Simulation summary

Crystal & Symmetry & Functional & a-axis lattice constant [Å] & Unit-cell edge length b [Å] & Length of lattice vector c [Å] \\
\hline
CoPtGeSi & Pmc21 & r2SCAN & 3.460 & 5.991 & 5.340 \\